{"compound": "m-hafnium oxide", "system": "pair made of a H interstitial and a N atom occupying an O lattice site, 3-coordinate O site, mean O–Hf bond length 2.08 Å, spin-only moments 1 μB (charge +3) and 0 μB (charge +2), charge +2 in a higher-lying local minimum", "method": "DD-r2SCAN", "remark": "one charge is never the lowest (negative U); it has rearranged away from the named sites; the pair isn't bound at some charges; such values missed their lab check", "vertical emission energy if radiative (electron capture at charge +3) [eV]": 2.78, "vertical photoionization energy (electron release from charge +2) [eV]": 5.89}